* InAlBi2 (I-42d), (101) surface, ending in half a plane of Bi over In: r2SCAN+rVV10 isotropic surface stress f (tensile positive) 1.0 N/m
* (101) tetragonal LaPt<sub>2</sub>Ge<sub>2</sub> surface, outermost layer half a layer of La, subsurface PtGe: r²SCAN isotropic surface stress f (tensile positive) 1.1 N/m
* (10-1) I1 Na1 O6 Pb2 surface (#14), outermost layer O, subsurface O and O: r²SCAN isotropic surface stress f (tensile positive) -0.1 N/m
* (001) Se5 Y6 surface (#12), outermost layer half a layer of Se, subsurface 3 Y: r2SCAN+rVV10 isotropic surface stress f (tensile positive) 1.4 N/m
* (10-10) α-YbPdSn surface, outermost layer half a layer of YbPdSn, subsurface Sn: r²SCAN isotropic surface stress f (tensile positive) 0.8 N/m
* (11-21) Cd2 Sb2 Yb1 surface (#164), outermost layer Cd, subsurface Sb: r2SCAN+rVV10 isotropic surface stress f (tensile positive) 1.8 N/m
* (100) Ca1 Ir2 O6 surface (#62), outermost layer 2 O, subsurface O: r²SCAN isotropic surface stress f (tensile positive) 0.4 N/m
* Sc2BC2 (I4/mmm), (110) surface, ending in Sc2BC2 over Sc2BC2: r²SCAN isotropic surface stress f (tensile positive) 1.9 N/m
* (101) C1 N1 Zr4 surface (#74), outermost layer half a layer of C, subsurface 4 Zr: r²SCAN isotropic surface stress f (tensile positive) 0.6 N/m
* (100) rocksalt InSe surface (#225), outermost layer InSe, subsurface InSe: r²SCAN isotropic surface stress f (tensile positive) 1.7 N/m
* (100) Cu1 Fe2 Ge2 surface (#51), outermost layer half a layer of FeCu, subsurface FeGe<sub>2</sub>: r²SCAN isotropic surface stress f (tensile positive) 0.4 N/m
* (11-20) Au1 Ga1 O2 surface (#166), outermost layer Au1 Ga1 O2, subsurface Au1 Ga1 O2: r²SCAN isotropic surface stress f (tensile positive) 1.6 N/m
* (010) B2 C1 Y1 surface (#55), outermost layer B, subsurface B and C: r²SCAN isotropic surface stress f (tensile positive) 1.6 N/m
* Ba3GaSb3 (Pnma), (110) surface, ending in Ba over Sb, Ba (out of BaSb), Sb (out of BaSb), Ga, Ba, Sb, Ba, Sb, Ba, Sb and Ga: r2SCAN+rVV10 isotropic surface stress f (tensile positive) 0.4 N/m
* (01-1) C<sub>18</sub>H<sub>10</sub>Cl<sub>8</sub>CuF<sub>4</sub>N<sub>2</sub>S<sub>2</sub> surface (#2), outermost layer H, subsurface Cl: r2SCAN+rVV10 isotropic surface stress f (tensile positive) 0.1 N/m
* (210) B1 YN surface, outermost layer YN, subsurface YN: r²SCAN isotropic surface stress f (tensile positive) 0.6 N/m